Task: estimate the r²SCAN result for Rh4Ir2Pd in R-3m (remark: metallic, and in good metals electrons carry most of the heat).
Answer: bulk-to-shear modulus ratio 1.89, longitudinal sound velocity 5.68 km s⁻¹, transverse elastic wave velocity vt 3.16 km s⁻¹, average speed of sound 3.52 km s⁻¹, θD 435 K and lower limit of lattice thermal conductivity 1.1 W/(m K)

Q: What does r²SCAN give for NbVCo2 in P4/mmm (remark: metallic, and in good metals electrons carry most of the heat)?
A: The bulk-to-shear modulus ratio is 2.32, the longitudinal sound velocity is 6.21 km s⁻¹, the transverse elastic wave velocity vt is 3.25 km s⁻¹, the average speed of sound is 3.63 km s⁻¹, the θD is 456 K and the lower limit of lattice thermal conductivity is 1.3 W/(m K).

Task: estimate the r²SCAN result for Ni3B in Cmcm (remark: metallic, and in good metals electrons carry most of the heat).
Answer: bulk-to-shear modulus ratio 3.42, longitudinal sound velocity 6.29 km s⁻¹, transverse elastic wave velocity vt 2.89 km s⁻¹, average speed of sound 3.25 km s⁻¹, θD 463 K and lower limit of lattice thermal conductivity 1.5 W/(m K)

Task: estimate the r²SCAN result for YCu2In5 in Immm (remark: metallic, and in good metals electrons carry most of the heat).
Answer: bulk-to-shear modulus ratio 2.56, longitudinal sound velocity 3.82 km s⁻¹, transverse elastic wave velocity vt 1.93 km s⁻¹, average speed of sound 2.17 km s⁻¹, θD 232 K and lower limit of lattice thermal conductivity 0.55 W/(m K)

Task: estimate the r²SCAN result for Sc2ZrTiN4 in P2/m (remark: metallic, and in good metals electrons carry most of the heat).
Answer: bulk-to-shear modulus ratio 1.34, longitudinal sound velocity 9.51 km s⁻¹, transverse elastic wave velocity vt 5.82 km s⁻¹, average speed of sound 6.42 km s⁻¹, θD 858 K and lower limit of lattice thermal conductivity 2.4 W/(m K)

Q: What does r²SCAN give for Ca3Au2Zn2P4 in P-3m1 (remark: metallic, and in good metals electrons carry most of the heat)?
A: The bulk-to-shear modulus ratio is 1.88, the longitudinal sound velocity is 4.76 km s⁻¹, the transverse elastic wave velocity vt is 2.66 km s⁻¹, the average speed of sound is 2.96 km s⁻¹, the θD is 324 K and the lower limit of lattice thermal conductivity is 0.76 W/(m K).

Task: estimate the r²SCAN result for Rh6In2C in P4/mmm (remark: metallic, and in good metals electrons carry most of the heat).
Answer: bulk-to-shear modulus ratio 2.67, longitudinal sound velocity 5.41 km s⁻¹, transverse elastic wave velocity vt 2.71 km s⁻¹, average speed of sound 3.04 km s⁻¹, θD 372 K and lower limit of lattice thermal conductivity 1.0 W/(m K)

Task: estimate the r2SCAN+rVV10 result for Cs3Mg2Cl7 in I4/mmm.
Answer: bulk-to-shear modulus ratio 2.75, longitudinal sound velocity 3.55 km s⁻¹, transverse elastic wave velocity vt 1.76 km s⁻¹, average speed of sound 1.97 km s⁻¹, θD 192 K and lower limit of lattice thermal conductivity 0.42 W/(m K)

Task: estimate the r2SCAN+U result for SrMnF6 in R-3.
Answer: bulk-to-shear modulus ratio 1.62, longitudinal sound velocity 2.86 km s⁻¹, transverse elastic wave velocity vt 1.67 km s⁻¹, average speed of sound 1.85 km s⁻¹, θD 226 K and lower limit of lattice thermal conductivity 0.58 W/(m K)

Task: estimate the r²SCAN result for MgMnS2 in R3m.
Answer: bulk-to-shear modulus ratio 3.08, longitudinal sound velocity 5.67 km s⁻¹, transverse elastic wave velocity vt 2.70 km s⁻¹, average speed of sound 3.04 km s⁻¹, θD 322 K and lower limit of lattice thermal conductivity 0.78 W/(m K)

Q: What does r²SCAN give for VCuZnAl in P4mm (remark: metallic, and in good metals electrons carry most of the heat)?
A: The bulk-to-shear modulus ratio is 2.31, the longitudinal sound velocity is 5.57 km s⁻¹, the transverse elastic wave velocity vt is 2.92 km s⁻¹, the average speed of sound is 3.26 km s⁻¹, the θD is 409 K and the lower limit of lattice thermal conductivity is 1.1 W/(m K).

Q: What does r²SCAN give for SrCoRhSi2 in I-4m2 (remark: metallic, and in good metals electrons carry most of the heat)?
A: The bulk-to-shear modulus ratio is 1.25, the longitudinal sound velocity is 5.45 km s⁻¹, the transverse elastic wave velocity vt is 3.39 km s⁻¹, the average speed of sound is 3.74 km s⁻¹, the θD is 431 K and the lower limit of lattice thermal conductivity is 1.0 W/(m K).

Task: estimate the r²SCAN result for AgMgIrF6 in P-31c.
Answer: bulk-to-shear modulus ratio 3.48, longitudinal sound velocity 3.66 km s⁻¹, transverse elastic wave velocity vt 1.67 km s⁻¹, average speed of sound 1.88 km s⁻¹, θD 232 K and lower limit of lattice thermal conductivity 0.67 W/(m K)

Q: What does r²SCAN give for Y4AuTeS2 in P2/m (remark: metallic, and in good metals electrons carry most of the heat)?
A: The bulk-to-shear modulus ratio is 2.06, the longitudinal sound velocity is 4.49 km s⁻¹, the transverse elastic wave velocity vt is 2.44 km s⁻¹, the average speed of sound is 2.72 km s⁻¹, the θD is 280 K and the lower limit of lattice thermal conductivity is 0.62 W/(m K).

Q: What does r²SCAN give for SrCo4Si6 in I-42m (remark: metallic, and in good metals electrons carry most of the heat)?
A: The bulk-to-shear modulus ratio is 2.13, the longitudinal sound velocity is 6.80 km s⁻¹, the transverse elastic wave velocity vt is 3.65 km s⁻¹, the average speed of sound is 4.08 km s⁻¹, the θD is 503 K and the lower limit of lattice thermal conductivity is 1.3 W/(m K).

Task: estimate the r²SCAN result for Ba2Mg12Sn7 in P-3.
Answer: bulk-to-shear modulus ratio 1.34, longitudinal sound velocity 4.55 km s⁻¹, transverse elastic wave velocity vt 2.78 km s⁻¹, average speed of sound 3.07 km s⁻¹, θD 307 K and lower limit of lattice thermal conductivity 0.63 W/(m K)